Calculated properties

ZrTe (P-6m2), (11-20) surface by r2SCAN meta-GGA -> work function 3.65 eV
KYGe2O6 (C2/c) by r²SCAN with independent particles and HSE06's gap, at 589 nm -> birefringence at 589 nm, if that lies below the direct gap 0.037, refractive index at 589 nm, if that lies below the direct gap 1.74
TaAl (Cmmm), (110) surface by r2SCAN meta-GGA -> surface energy 2.46 J/m²
TmCu4Ag (F-43m), (111) surface plane by r2SCAN meta-GGA -> surface energy 1.55 J/m²